Simulation summary

formula & space group & functional & result \\
\hline
As1 Li1 Mn1 & #129 & r²SCAN shifted to the HSE06 gap & ordinary refractive index at 589 nm 3.62; refractive index n$_{c}$ at 589 nm 3.23 \\
Cd2 Cs3 F9 Rb1 & #164 & r2SCAN & E$_{f}$ -2.60 eV per atom \\
K2AgPuCl6 & P21/c & r²SCAN+U & net magnetization 0.50 μB per atom \\
Fe4 Mo1 Nb1 & #216 & r2SCAN & volume-normalized absorption cross section of a small nanosphere in water (400–700 nm) 10 μm²/μm³; volume-normalized absorption cross section of a small nanosphere in water (700–1350 nm) 3.7 μm²/μm³ \\
K2 S6 Sb2 U1 & #12 & r²SCAN+rVV10 & effective electron mass in the a direction 8.9 m_e; electron effective mass along the b axis 12 m_e \\
Co1 Pd1 Zr4 & #124 & r2SCAN & Zr-site V$_{zz}$ 7.87 ×10²¹ V/m²; Zr-site field-gradient asymmetry parameter 0.82; magnitude of the Zr quadrupole coupling constant 33.5 MHz; highest nuclear quadrupole resonance frequency of zirconium 9.13 MHz; Co-site V$_{zz}$ -0.82 ×10²¹ V/m²; Co-site field-gradient asymmetry parameter 0.00 \\
Sr3Au4Sn4 & Immm & r2SCAN & total DOS at the Fermi energy calculated with SOC 0.40 per eV per atom \\
Sr2Zn3In5 & P-4m2 & r2SCAN & volume-normalized absorption cross section of a small nanosphere in water (400–700 nm) 12 μm²/μm³; volume-normalized absorption cross section of a small nanosphere in water (700–1350 nm) 5.1 μm²/μm³ \\